{"compound": "IrRhCoAl3", "space_group": "P4mm", "method": "r²SCAN+rVV10", "DOS within ~0.2 eV of E_F [states/eV per atom]": 0.204, "spin polarization around the Fermi energy [%]": 42.14, "largest on-site spin moment [μB]": 0.681}
{"compound": "La4Sn2O", "space_group": "I4/mmm", "method": "HSE12s", "DOS within ~0.2 eV of E_F [states/eV per atom]": 1.034}
{"compound": "SnAsSe3", "space_group": "R3m", "system": "two-dimensional crystal, 1 layer", "method": "r2SCAN meta-GGA", "DOS within ~0.2 eV of E_F [states/eV per atom]": 0.502}
{"compound": "Mg6La2Ge3", "system": "(10-10) film, about 7 Å thick (on the ordered crystal's own axes), with Sn for the outermost Ge", "method": "r2SCAN meta-GGA", "DOS within ~0.2 eV of E_F [states/eV per atom]": 0.485}
{"compound": "HfPdNi", "space_group": "I4mm", "method": "HSE06 hybrid DFT", "DOS within ~0.2 eV of E_F [states/eV per atom]": 0.438, "mean magnitude of the group velocity on the Fermi surface [10⁵ m/s]": 5.492}
{"compound": "YbCuAs2", "space_group": "P4/nmm", "system": "(100) surface, 3.9 Å film", "method": "HSE06 hybrid DFT", "DOS within ~0.2 eV of E_F [states/eV per atom]": 0.217}
{"compound": "Hf2Al", "space_group": "I4/mcm", "system": "(1 0 0) surface, 6.8 Å film", "method": "HSE06 hybrid DFT", "DOS within ~0.2 eV of E_F [states/eV per atom]": 0.495}
{"compound": "La2Cu3Al", "space_group": "P63/mmc", "system": "(10-10) surface, 9.6 Å film", "method": "vdW-DF3-opt1", "DOS within ~0.2 eV of E_F [states/eV per atom]": 0.765}
{"compound": "RhNi3", "space_group": "P63/mmc", "system": "(0001) surface, 4.1 Å film", "method": "PBEsol+SOC", "DOS within ~0.2 eV of E_F [states/eV per atom]": 1.614, "largest on-site spin moment [μB]": 0.908, "magnitude of the largest atomic orbital magnetic moment [μB]": 0.059}
{"compound": "TaIr4Al5", "space_group": "P4/mmm", "system": "(1 0 1) surface, 8.7 Å film", "method": "SCAN+rVV10", "DOS within ~0.2 eV of E_F [states/eV per atom]": 0.393}
{"compound": "PrCo2Si2", "space_group": "I4/mmm", "method": "HSE06 hybrid DFT", "DOS within ~0.2 eV of E_F [states/eV per atom]": 0.263, "spin polarization around the Fermi energy [%]": 8.12, "largest on-site spin moment [μB]": 1.980}
{"compound": "Sc4Co2Au", "system": "(0001) surface slab, about 14 Å thick (on the ordered crystal's own axes), with Zr for the outermost Sc", "method": "rev-vdW-DF2", "DOS within ~0.2 eV of E_F [states/eV per atom]": 0.650}
{"compound": "FeNiSe4", "space_group": "C2/m", "system": "sheet, 2 layers", "method": "rVV10", "DOS within ~0.2 eV of E_F [states/eV per atom]": 0.596, "spin polarization around the Fermi energy [%]": -45.68, "largest on-site spin moment [μB]": 1.577}
{"compound": "Ba4SrAu5", "space_group": "P4/mmm", "system": "(1 1 0) surface, 11.0 Å film", "method": "HSE06 hybrid DFT", "DOS within ~0.2 eV of E_F [states/eV per atom]": 0.774}
{"compound": "LiReO3", "space_group": "R3c", "method": "DFT (PBEsol)", "DOS within ~0.2 eV of E_F [states/eV per atom]": 0.470}
{"compound": "Ba2Sc2Sb2P", "space_group": "I4/mmm", "system": "(1 0 0) surface, 9.8 Å film", "method": "DFT (PBEsol)", "DOS within ~0.2 eV of E_F [states/eV per atom]": 0.857}
{"compound": "NbRuAu", "space_group": "Cmcm", "system": "(100) surface, 9.2 Å film", "method": "HSE06 hybrid DFT", "DOS within ~0.2 eV of E_F [states/eV per atom]": 0.512}
{"compound": "La4CuZn", "space_group": "P4/mmm", "system": "(1 1 0) surface, 10.5 Å film", "method": "r2SCAN meta-GGA", "DOS within ~0.2 eV of E_F [states/eV per atom]": 1.183}
{"compound": "Ti2VSi2Ge", "space_group": "Cmmm", "system": "(0 1 0) surface, 10.7 Å film", "method": "optB88-vdW", "DOS within ~0.2 eV of E_F [states/eV per atom]": 0.627}
{"compound": "MoCuAl4", "space_group": "P4/mmm", "system": "(1 0 1) surface, 13.5 Å film", "method": "HSE06 hybrid DFT", "remark": "doubtful: the cells may differ in a second way, such as a distortion that only some of them made, so their differences needn't come from the stated change", "DOS within ~0.2 eV of E_F [states/eV per atom]": 0.421}
{"compound": "Au2Ag", "space_group": "Cmcm", "method": "DFT (PBEsol)", "DOS within ~0.2 eV of E_F [states/eV per atom]": 0.292}
{"compound": "CaCoSi", "space_group": "P4/nmm", "system": "(1 0 0) surface, 13.5 Å film", "method": "r2SCAN meta-GGA", "DOS within ~0.2 eV of E_F [states/eV per atom]": 0.734}
{"compound": "LaRhSn2", "space_group": "Cmcm", "system": "(0 0 1) surface, 4.6 Å film", "method": "DFT (PBEsol)", "DOS within ~0.2 eV of E_F [states/eV per atom]": 0.874}
{"compound": "URh2Ge2", "space_group": "P4/nmm", "system": "(1 0 0) surface, 4.1 Å film", "method": "HSE06 hybrid DFT", "remark": "not the ground state", "DOS within ~0.2 eV of E_F [states/eV per atom]": 0.250, "spin polarization around the Fermi energy [%]": 4.05, "largest on-site spin moment [μB]": 1.940}
{"compound": "TaW5", "space_group": "C2/m", "method": "HSE12s", "DOS within ~0.2 eV of E_F [states/eV per atom]": 0.273}
{"compound": "Sc2HfNiCu2Al3", "space_group": "Amm2", "system": "(010) surface, 17.9 Å film", "method": "mBEEF", "DOS within ~0.2 eV of E_F [states/eV per atom]": 0.579}
{"compound": "GdCr2Si2", "space_group": "I4/mmm", "system": "(1 0 0) surface, 5.7 Å film", "method": "DFT (PBEsol)", "remark": "doubtful", "DOS within ~0.2 eV of E_F [states/eV per atom]": 0.771, "spin polarization around the Fermi energy [%]": -5.18, "largest on-site spin moment [μB]": 7.016}
{"compound": "Au3Cu2Ge", "space_group": "P4/mmm", "system": "(110) surface, 8.8 Å film", "method": "r²SCAN+SOC", "remark": "doubtful", "DOS within ~0.2 eV of E_F [states/eV per atom]": 0.272}
{"compound": "RhPtCu2", "space_group": "R3m", "system": "(11-20) surface, 5.3 Å film", "method": "HSE06 hybrid DFT", "DOS within ~0.2 eV of E_F [states/eV per atom]": 0.500}
{"compound": "Ca3ZrPd4", "space_group": "P4/mmm", "system": "(110) surface, 4.8 Å film", "method": "HISS", "DOS within ~0.2 eV of E_F [states/eV per atom]": 0.428}
{"compound": "HfZr2TiN4", "space_group": "P4mm", "system": "(110) surface, 6.7 Å film", "method": "r²SCAN+SOC", "remark": "doubtful", "DOS within ~0.2 eV of E_F [states/eV per atom]": 0.375}
{"compound": "Ca3Mg2Al", "system": "(110) surface slab, about 11 Å thick, with Ba for the outermost Ca", "method": "DFT (PBEsol)", "DOS within ~0.2 eV of E_F [states/eV per atom]": 0.840}